{"compound": "pair of neutral Na atoms in vacuum", "system": "lowest electronic state found, relative to the separate atoms", "method": "scalar-relativistic MP2", "remark": "not checked against measurements", "interaction energy (2.4 Å apart) [eV]": -0.164, "interaction energy (2.6 Å apart) [eV]": -0.373}